DFT results

Formula	Space group	Case	Functional	Result
WMoTe4	-	two-dimensional (2D) nanosheet, +2.4% biaxial strain in its plane	CHGNet 0.3.0 (machine-learned potential)	energy relative to the unstrained cell 7.526 meV/atom; mean in-plane stress, positive in tension 1.194 N/m
Ca3PCl3 perovskite	-	+2.4% shear strain between [110] and [001]	DFT-PBE	energy relative to the unstrained cell 1.059 meV/atom; shear stress 0.528 GPa
MgZnO2	P-4m2	-1.2% biaxial strain in the (100) plane	rigid-ion Morse (force field)	energy relative to the unstrained cell 2.116 meV/atom; mean in-plane stress, positive in tension -2.345 GPa
RuNiSi2	P21, No. 4	-1.2% biaxial strain in the (001) plane	DFT-PBEsol	energy relative to the unstrained cell 4.283 meV/atom; mean in-plane stress, positive in tension -4.747 GPa